Calculated properties

formula & symmetry & system & functional & result \\
\hline
PdNi$_5$ & C2/m & Co$_{\mathrm{Ni}}$ (next to 9 Ni and 3 Pd), site fraction 1/30 & r2SCAN meta-GGA & mean density of states in a window of roughly ±0.4 eV centred on E$_F$ 1.108 states/eV per atom; spin polarization ratio near the Fermi energy -74.60 %; net μ$_{spin}$ per cell 25.41 Bohr magnetons; largest atomic spin magnetic moment 2.050 Bohr magnetons \\
Pd$_2$As & P31m & V$_{\mathrm{Pd}}$[0] (11-fold site), 27-atom supercell & revTPSS & mean density of states in a window of roughly ±0.4 eV centred on E$_F$ 0.510 states/eV per atom \\
face-centered cubic Co & - & Co$_{\mathrm{i}}$[0], 27-atom supercell & DFT (PBEsol) & mean density of states in a window of roughly ±0.4 eV centred on E$_F$ 1.120 states/eV per atom; spin polarization ratio near the Fermi energy -39.63 %; net μ$_{spin}$ per cell 42.72 Bohr magnetons; largest atomic spin magnetic moment 1.627 Bohr magnetons \\
Ba$_3$LaAs$_2$ & C2/m & Cd$_{\mathrm{As}}$, site fraction 1/10 & DFT (PBEsol) & mean density of states in a window of roughly ±0.4 eV centred on E$_F$ 0.899 states/eV per atom \\